Computed values

Formula & Space group & Case & Method & Result & experiment \\
\hline
La2PdAl & P4/mmm & - & WC & electronic DOS in a window of about ±0.2 eV centered on the Fermi energy 0.873 states/eV per atom; Fermi-surface average of vF 4.270 10⁵ m/s & - \\
PbHgSe2 & Amm2 & - & rev-vdW-DF2 & electronic DOS in a window of about ±0.2 eV centered on the Fermi energy 0.342 states/eV per atom; Fermi-surface average of vF 3.827 10⁵ m/s & - \\
IrCo5Ni4 & P3m1 & - & GGA-PBEsol & electronic DOS in a window of about ±0.2 eV centered on the Fermi energy 1.160 states/eV per atom; degree of spin polarisation around EF -49.65 %; maximum site-projected spin moment 1.703 Bohr magnetons & - \\
MgLa2CoO6 & R-3 & - & r²SCAN & electronic DOS in a window of about ±0.2 eV centered on the Fermi energy 0.511 states/eV per atom; degree of spin polarisation around EF -100 %; maximum site-projected spin moment 0.765 Bohr magnetons & - \\
Ni3Sb & P63/mmc & at p = 15 GPa & r²SCAN & electronic DOS in a window of about ±0.2 eV centered on the Fermi energy 0.671 states/eV per atom & - \\
Ti2VSn & Cmcm & - & BLYP & electronic DOS in a window of about ±0.2 eV centered on the Fermi energy 1.054 states/eV per atom & - \\
ordered Ta0.75Nb0.25Ru & I4/mmm & +1.6% strain along [110], no Poisson relaxation & r²SCAN & electronic DOS in a window of about ±0.2 eV centered on the Fermi energy 0.798 states/eV per atom; total energy per atom referenced to zero strain 5.296 meV atom⁻¹; σ (uniaxial, tension positive) 6.807 GPa & - \\
TaNb3AsP3 & Cm & at 20 GPa & rSCAN & electronic DOS in a window of about ±0.2 eV centered on the Fermi energy 0.114 states/eV per atom & - \\
TiSnSSe3 & Cm & - & HSE & electronic DOS in a window of about ±0.2 eV centered on the Fermi energy 0.131 states/eV per atom & - \\
Pd7Al & I4/mmm & in the Ag7Al lattice & DFT-LDA & electronic DOS in a window of about ±0.2 eV centered on the Fermi energy 1.350 states/eV per atom & - \\
3C-silver & - & - & GGA-PBEsol & electronic DOS in a window of about ±0.2 eV centered on the Fermi energy 0.262 states/eV per atom; Fermi-surface average of vF 14.21 10⁵ m/s; G_VRH 34.89 GPa; VRH Young's modulus 95.31 GPa; elastic tensor component C11 143.2 GPa; elastic tensor component C12 106.2 GPa & shear modulus = 29 GPa (polycrystal, cast block, average over directions, torsion), Young's modulus = 83 GPa (fcc), C11 = 124 GPa (A1, single crystal, 298 K, adiabatic), C12 = 93.4 GPa (fcc, 298 K) \\
Hf2Nb2C3 & C2/m & - & DFT-LDA & electronic DOS in a window of about ±0.2 eV centered on the Fermi energy 0.311 states/eV per atom & - \\